Ag2NbZr3 (space group #123) by PBEsol => cell volume per atom 19.6 Å3/atom